Simulation summary

We ran r²SCAN on a Zn atom (neighbours O at 1.94, 1.99 and 2.02 Å; H at 1.65 Å; nearest metal Zn at 2.92 Å; 1.65 Å from the defect) at interstitial H (charge -1; as H on metal; nearest metals Zn at 1.7 Å, Zn at 1.7 Å, Ga at 3.3 Å, Zn at 3.5 Å and In at 3.7 Å) in amorphous InGaZnO4 of low density (5.53 g/cm³) (remark: not checked against measurements; a learned potential made the glass; usually not the lowest form at this charge; without the cell's charged background, about 0.2 eV higher per unit of positive charge; with the core hole its sign may differ) and found that its initial-state Zn 1s binding-energy shift (relative to its element's mean in the defect-free film) is -0.08 eV and its initial-state Zn 1s binding-energy shift (relative to the same atom without the defect) is -0.99 eV.